Relaxed structures from a DFT study of the reaction Si2H5* + H* → SiH2* + SiH4(g) (elimination from an adsorbed fragment; the group's SiH3 leaves with the other site's H) at two bonded surface atoms (Ge-Si2H5 and Ge-H) on otherwise H-covered Ge(110)

They can include metastable forms and reference structures, such as a clean host or a free molecule. Learned potentials proposed many of the starting structures, and made any amorphous part.

A slab (Ge60H24Si), relaxed in r2SCAN+rVV10 with the first 24 atoms held:
85
Lattice="12.0007 0 0 0 11.3144 0 0 0 27.5" pbc="T T F"
H 0 0.889 6
H 4 0.889 6
H 8.001 0.889 6
H 2 3.354 6
H 6 3.354 6
H 10.001 3.354 6
H 0 6.546 6
H 4 6.546 6
H 8.001 6.546 6
H 2 9.011 6
H 6 9.011 6
H 10.001 9.011 6
Ge 0 0 7.257
Ge 4 0 7.257
Ge 8.001 0 7.257
Ge 2 4.243 7.257
Ge 6 4.243 7.257
Ge 10.001 4.243 7.257
Ge 0 5.657 7.257
Ge 4 5.657 7.257
Ge 8.001 5.657 7.257
Ge 2 9.9 7.257
Ge 6 9.9 7.257
Ge 10.001 9.9 7.257
Ge 0.004 1.417 9.235
Ge 3.994 1.425 9.228
Ge 8.003 1.422 9.233
Ge 1.995 2.837 9.249
Ge 6 2.829 9.238
Ge 10.006 2.83 9.239
Ge 3.995 7.069 9.236
Ge 8.007 7.075 9.236
Ge 11.999 7.063 9.244
Ge 1.997 8.485 9.236
Ge 5.998 8.475 9.227
Ge 10.008 8.491 9.241
Ge 0.012 0.03 11.244
Ge 3.98 0.023 11.23
Ge 8.015 0.002 11.228
Ge 5.999 4.244 11.227
Ge 10 4.233 11.238
Ge 3.985 5.646 11.22
Ge 0.007 5.656 11.245
Ge 8.005 5.654 11.221
Ge 1.993 9.904 11.224
Ge 5.991 9.94 11.189
Ge 10.021 9.908 11.236
Ge 1.998 4.219 11.267
Ge 5.987 8.426 13.139
Ge 7.99 1.425 13.212
Ge 0.045 1.472 13.227
Ge 3.96 1.483 13.191
Ge 5.996 2.839 13.233
Ge 3.974 7.034 13.225
Ge 8.026 7.068 13.212
Ge 1.995 8.474 13.202
Ge 10.025 8.473 13.213
Ge 10.015 2.838 13.254
Ge 0.013 7.032 13.262
Ge 1.996 2.974 13.39
Ge 5.948 10.033 14.929
Ge 3.931 0.023 15.172
Ge 11.984 0.022 15.18
Ge 5.986 4.301 15.177
Ge 10.053 4.298 15.206
Ge 0.132 5.591 15.238
Ge 3.935 5.639 15.242
Ge 8.02 5.639 15.18
Ge 1.957 9.919 15.164
Ge 10.023 9.897 15.188
Ge 8.016 11.272 15.215
Ge 2.033 4.043 15.669
H 5.29 8.37 16.309
H 4.045 0.876 16.446
H 6.008 3.397 16.428
H 9.983 3.377 16.442
H 8.011 6.572 16.409
H 11.955 6.573 16.424
H 1.975 9.059 16.439
H 7.92 0.838 16.473
H 11.995 0.874 16.461
H 10.028 9.03 16.459
Si 4.58 7.169 16.964
H 3.485 7.751 17.781
H 5.594 6.586 17.883

A slab (Ge60H24Si), relaxed in r2SCAN+rVV10 with the first 24 atoms held:
85
Lattice="12.0007 0 0 0 11.3144 0 0 0 27.5" pbc="T T F"
H 0 0.889 6
H 4 0.889 6
H 8.001 0.889 6
H 2 3.354 6
H 6 3.354 6
H 10.001 3.354 6
H 0 6.546 6
H 4 6.546 6
H 8.001 6.546 6
H 2 9.011 6
H 6 9.011 6
H 10.001 9.011 6
Ge 0 0 7.257
Ge 4 0 7.257
Ge 8.001 0 7.257
Ge 2 4.243 7.257
Ge 6 4.243 7.257
Ge 10.001 4.243 7.257
Ge 0 5.657 7.257
Ge 4 5.657 7.257
Ge 8.001 5.657 7.257
Ge 2 9.9 7.257
Ge 6 9.9 7.257
Ge 10.001 9.9 7.257
Ge 0.001 1.423 9.234
Ge 3.997 1.42 9.234
Ge 7.999 1.427 9.228
Ge 5.995 2.833 9.233
Ge 10.001 2.831 9.234
Ge 0.005 7.067 9.233
Ge 7.999 7.068 9.234
Ge 2.002 8.48 9.234
Ge 5.998 8.478 9.235
Ge 10 8.472 9.228
Ge 2.002 2.84 9.255
Ge 3.997 7.06 9.255
Ge 8.009 0.006 11.208
Ge 5.997 4.244 11.226
Ge 10.001 4.242 11.228
Ge 0.002 5.656 11.226
Ge 7.999 5.657 11.228
Ge 1.997 9.906 11.215
Ge 6.011 9.911 11.211
Ge 9.99 9.893 11.207
Ge 4.002 11.309 11.215
Ge 11.988 11.303 11.21
Ge 2.001 4.233 11.283
Ge 3.999 5.666 11.282
Ge 4.027 1.379 13.222
Ge 8.015 1.401 13.209
Ge 11.973 1.37 13.22
Ge 1.995 2.729 13.24
Ge 6.018 2.803 13.192
Ge 10.004 2.826 13.221
Ge 7.995 7.073 13.22
Ge 11.981 7.097 13.19
Ge 4.003 7.171 13.239
Ge 1.971 8.52 13.22
Ge 6.027 8.529 13.22
Ge 9.984 8.499 13.208
Ge 1.992 4.23 15.142
Ge 5.974 4.243 15.133
Ge 0.021 5.659 15.134
Ge 4.006 5.675 15.145
Ge 10.015 4.275 15.18
Ge 7.983 5.625 15.179
Ge 1.992 9.922 15.208
Ge 6.017 9.925 15.213
Ge 9.99 9.901 15.2
Ge 4.007 11.289 15.208
Ge 8.011 11.311 15.2
Ge 11.983 11.288 15.212
H 3.998 0.898 16.442
H 8.029 0.912 16.439
H 11.973 0.898 16.444
H 5.958 3.36 16.396
H 10.036 3.388 16.44
H 0.038 6.543 16.397
H 7.963 6.512 16.439
H 2 8.996 16.441
H 6.027 9 16.445
H 9.975 8.985 16.439
Si 2.996 4.954 17.165
H 3.907 4.127 17.996
H 2.084 5.778 17.996
